Computed values

Within r²SCAN, α-copper(I) tetrachloroaluminate is found to have a mh* along the heaviest direction of 14.56 m_0, a separation ΔE between the top valence band and the next lower band at the hole band edge of 0.07 eV, a minimum interband spacing to the next-higher band over near-edge electron states of 1.23 eV, a minimum VB1–VB2 splitting over states near the VBM of 0.00 eV and a limited DOS mass of electrons calculated with r2SCAN of 0.41 m_0.

Within r²SCAN+rVV10, I1 In1 Te1 (space group #14) is found to have a mh* along the heaviest direction of 2.65 m_0, a separation ΔE between the top valence band and the next lower band at the hole band edge of 0.09 eV, a minimum interband spacing to the next-higher band over near-edge electron states of 0.09 eV and a minimum VB1–VB2 splitting over states near the VBM of 0.00 eV.

Ruddlesden–Popper Cs₂SnI₂Cl₂ was studied in r²SCAN+rVV10 (remark: or more), where its mh* along the heaviest direction equals 50 m_0.

ZnIn2Se4 (space group P63mc) was studied in a calculation of effective masses (r²SCAN on HSE06+D3's structure, without spin-orbit coupling) (remark: or more), where its mh* along the heaviest direction equals 50 m_0.

Within r²SCAN+rVV10, antimony sulfochloride (SbSCl) (space group #62) is found to have a mh* along the heaviest direction of 1.34 m_0, a m*_DOS,h of 1.29 m_0, a separation ΔE between the top valence band and the next lower band at the hole band edge of 0.63 eV and a minimum VB1–VB2 splitting over states near the VBM of 0.39 eV.

the lithium strontium antimonide LiSrSb (space group #194) was studied in r²SCAN+rVV10, where its mh* along the heaviest direction equals 0.803 m_0, its separation ΔE between the top valence band and the next lower band at the hole band edge equals 0.11 eV and its limited density-of-states mass mde for electrons equals 1.19 m_0.

the cadmium indium telluride Cd₇In₂Te₁₀ (space group #5) was studied in r²SCAN+rVV10, where its mh* along the heaviest direction equals 5.64 m_0, its separation ΔE between the top valence band and the next lower band at the hole band edge equals 0.05 eV, its minimum interband spacing to the next-higher band over near-edge electron states equals 1.17 eV, its minimum VB1–VB2 splitting over states near the VBM equals 0.00 eV, its magnitude of the exchange splitting of the conduction band edge equals 0.00 eV and its energy separation between the VBM and the opposite-spin valence band edge equals 0.00 eV.

Cr2 S1 Se2 (space group #12) was studied in r²SCAN, where its mh* along the heaviest direction equals 1.26 m_0, its separation ΔE between the top valence band and the next lower band at the hole band edge equals 0.30 eV, its minimum interband spacing to the next-higher band over near-edge electron states equals 0.27 eV and its minimum VB1–VB2 splitting over states near the VBM equals 0.00 eV.

Within r²SCAN, calcium tin oxide (CaSnO₃) (space group #161) is found to have a mh* along the heaviest direction of 3.27 m_0, a separation ΔE between the top valence band and the next lower band at the hole band edge of 0.36 eV, a minimum interband spacing to the next-higher band over near-edge electron states of 3.36 eV and a minimum VB1–VB2 splitting over states near the VBM of 0.24 eV.

Within r²SCAN+rVV10, the magnesium cadmium arsenide Mg₂CdAs₂ (space group #156) is found to have a mh* along the heaviest direction of 1.24 m_0, a separation ΔE between the top valence band and the next lower band at the hole band edge of 0.14 eV, a minimum interband spacing to the next-higher band over near-edge electron states of 0.91 eV, a minimum VB1–VB2 splitting over states near the VBM of 0.04 eV, a magnitude of the exchange splitting of the conduction band edge of 0.00 eV and an energy separation between the VBM and the opposite-spin valence band edge of 0.00 eV.

Within r²SCAN+rVV10, the lithium copper chloride Li₄CuCl₅ (space group #65) (remark: or more) is found to have a mh* along the heaviest direction of 50 m_0.

Mg1 O6 Te1 Zn2 (space group #146) was studied in r²SCAN, where its mh* along the heaviest direction equals 8.855 m_0 and its separation ΔE between the top valence band and the next lower band at the hole band edge equals 0.28 eV.

PbHgBr3 (space group C2/m) was studied in r²SCAN, where its mh* along the heaviest direction equals 4.62 m_0, its separation ΔE between the top valence band and the next lower band at the hole band edge equals 0.47 eV, its minimum interband spacing to the next-higher band over near-edge electron states equals 1.35 eV, its minimum VB1–VB2 splitting over states near the VBM equals 0.11 eV, its direction-averaged effective mass of electrons or holes, whichever is heavier (r2SCAN) equals 2.04 m_0 and its max(me*, mh*)/min(me*, mh*) from r2SCAN mean effective masses equals 2.02.

C1 Li4 N2 S1 (space group #123) was studied in r²SCAN+rVV10, where its mh* along the heaviest direction equals 1.18 m_0, its separation ΔE between the top valence band and the next lower band at the hole band edge equals 0.00 eV, its minimum interband spacing to the next-higher band over near-edge electron states equals 2.49 eV and its smallest direct gap between the top two valence bands near the band edge equals 0.00 eV.

Cl8 I3 Sb1 (space group #2) was studied in r²SCAN+rVV10, where its mh* along the heaviest direction equals 10.04 m_0, its separation ΔE between the top valence band and the next lower band at the hole band edge equals 0.56 eV, its minimum interband spacing to the next-higher band over near-edge electron states equals 0.54 eV, its minimum VB1–VB2 splitting over states near the VBM equals 0.26 eV, its maximum electron or hole effective mass over all directions equals 10.04 m_0 and its max(m*_DOS,e, m*_DOS,h) equals 5.30 m_0.

beta-TeI (space group C2/m) was studied in r²SCAN+rVV10, where its mh* along the heaviest direction equals 2.11 m_0, its separation ΔE between the top valence band and the next lower band at the hole band edge equals 0.24 eV, its minimum interband spacing to the next-higher band over near-edge electron states equals 0.06 eV, its minimum VB1–VB2 splitting over states near the VBM equals 0.13 eV, its maximum electron or hole effective mass over all directions equals 5.89 m_0 and its max(m*_DOS,e, m*_DOS,h) equals 2.43 m_0.

antimony selenobromide (SbSeBr) (space group #156) was studied in r²SCAN+rVV10, where its mh* along the heaviest direction equals 1.00 m_0, its separation ΔE between the top valence band and the next lower band at the hole band edge equals 1.68 eV, its minimum interband spacing to the next-higher band over near-edge electron states equals 0.95 eV, its minimum VB1–VB2 splitting over states near the VBM equals 1.53 eV and its avg. intralayer electron eff. mass equals 0.29 m_0.

Within r²SCAN+rVV10, intermetallic LiScPdSn (space group #216) is found to have a mh* along the heaviest direction of 0.37 m_0, a separation ΔE between the top valence band and the next lower band at the hole band edge of 0.92 eV, a minimum interband spacing to the next-higher band over near-edge electron states of 1.08 eV, a minimum VB1–VB2 splitting over states near the VBM of 0.24 eV and an n-type Nv*K* of 11.8.

defect chalcopyrite cadmium indium telluride was studied in r²SCAN, where its mh* along the heaviest direction equals 0.59 m_0, its separation ΔE between the top valence band and the next lower band at the hole band edge equals 0.00 eV, its minimum interband spacing to the next-higher band over near-edge electron states equals 0.51 eV and its minimum VB1–VB2 splitting over states near the VBM equals 0.00 eV.

the rubidium copper tin telluride Rb₂Cu₂SnTe₄ (space group #42) was studied in r²SCAN, where its mh* along the heaviest direction equals 2.304 m_0, its separation ΔE between the top valence band and the next lower band at the hole band edge equals 0.55 eV and its n-type Nv*K* equals 0.9.

the lead indium bromide PbInBr₃ (space group #148) was studied in r²SCAN, where its mh* along the heaviest direction equals 1.66 m_0, its m*_DOS,h equals 1.40 m_0, its separation ΔE between the top valence band and the next lower band at the hole band edge equals 0.40 eV, its minimum VB1–VB2 splitting over states near the VBM equals 0.21 eV, its mean effective mass ratio max(me*, mh*)/min(me*, mh*) equals 1.26 and its max(⟨me*⟩, ⟨mh*⟩) equals 1.21 m_0.

Within r²SCAN, Zn2TaN3 (space group Cmc21) is found to have a mh* along the heaviest direction of 3.78 m_0, a separation ΔE between the top valence band and the next lower band at the hole band edge of 0.63 eV, a minimum interband spacing to the next-higher band over near-edge electron states of 0.84 eV and a minimum VB1–VB2 splitting over states near the VBM of 0.17 eV.

the rubidium silver telluride RbAgTe (space group #194) was studied in r²SCAN+rVV10, where its mh* along the heaviest direction equals 3.74 m_0, its separation ΔE between the top valence band and the next lower band at the hole band edge equals 0.00 eV, its minimum interband spacing to the next-higher band over near-edge electron states equals 0.50 eV, its minimum VB1–VB2 splitting over states near the VBM equals 0.00 eV, its magnitude of the exchange splitting of the conduction band edge equals 0.00 eV and its energy separation between the VBM and the opposite-spin valence band edge equals 0.00 eV.

SrMnSbF (space group P4/nmm) was studied in r²SCAN (remark: or more), where its mh* along the heaviest direction equals 50 m_0.

Within r²SCAN+rVV10, silver(I) iodide (AgI) (space group #63) is found to have a mh* along the heaviest direction of 0.91 m_0, a separation ΔE between the top valence band and the next lower band at the hole band edge of 0.51 eV, a minimum interband spacing to the next-higher band over near-edge electron states of 0.87 eV and a minimum VB1–VB2 splitting over states near the VBM of 0.13 eV.

the lithium manganese antimonide LiMnSb (space group #129) was studied in r²SCAN+rVV10, where its mh* along the heaviest direction equals 1.48 m_0, its separation ΔE between the top valence band and the next lower band at the hole band edge equals 0.01 eV, its minimum interband spacing to the next-higher band over near-edge electron states equals 0.00 eV and its minimum VB1–VB2 splitting over states near the VBM equals 0.00 eV.

the silver cadmium indium selenide Ag₂Cd₅In₄Se₁₂ (space group #23) was studied in r²SCAN+rVV10, where its mh* along the heaviest direction equals 1.36 m_0, its separation ΔE between the top valence band and the next lower band at the hole band edge equals 0.00 eV, its minimum interband spacing to the next-higher band over near-edge electron states equals 1.89 eV, its minimum VB1–VB2 splitting over states near the VBM equals 0.00 eV, its magnitude of the exchange splitting of the conduction band edge equals 0.00 eV and its energy separation between the VBM and the opposite-spin valence band edge equals 0.00 eV.

the thallium barium selenide Tl₂BaSe₂ (space group #164) was studied in r²SCAN+rVV10, where its mh* along the heaviest direction equals 0.46 m_0, its separation ΔE between the top valence band and the next lower band at the hole band edge equals 0.90 eV, its minimum interband spacing to the next-higher band over near-edge electron states equals 0.73 eV, its minimum VB1–VB2 splitting over states near the VBM equals 0.81 eV, its magnitude of the exchange splitting of the conduction band edge equals 0.00 eV and its energy separation between the VBM and the opposite-spin valence band edge equals 0.00 eV.

Within r²SCAN, zinc gallate (ZnGa₂O₄) (space group #122) is found to have a mh* along the heaviest direction of 5.62 m_0, a separation ΔE between the top valence band and the next lower band at the hole band edge of 0.00 eV, a minimum interband spacing to the next-higher band over near-edge electron states of 3.63 eV and a minimum VB1–VB2 splitting over states near the VBM of 0.00 eV.

strontium hydroxide (Sr(OH)₂) (space group #164) was studied in r²SCAN+rVV10, where its mh* along the heaviest direction equals 2.39 m_0, its separation ΔE between the top valence band and the next lower band at the hole band edge equals 0.88 eV, its minimum interband spacing to the next-higher band over near-edge electron states equals 3.53 eV, its minimum VB1–VB2 splitting over states near the VBM equals 0.00 eV and its avg. intralayer hole eff. mass equals 1.85 m_0.

the titanium tin oxide TiSnO₄ (space group #65) was studied in r²SCAN, where its mh* along the heaviest direction equals 2.127 m_0, its separation ΔE between the top valence band and the next lower band at the hole band edge equals 0.70 eV and its n-type Nv*K* equals 0.9.

Within r²SCAN+rVV10, ordered BiI₀.₅Br₀.₅ (space group #12) is found to have a mh* along the heaviest direction of 0.76 m_0, a separation ΔE between the top valence band and the next lower band at the hole band edge of 0.47 eV, a minimum interband spacing to the next-higher band over near-edge electron states of 0.16 eV, a minimum VB1–VB2 splitting over states near the VBM of 0.36 eV and a max(⟨me*⟩, ⟨mh*⟩) of 0.43 m_0.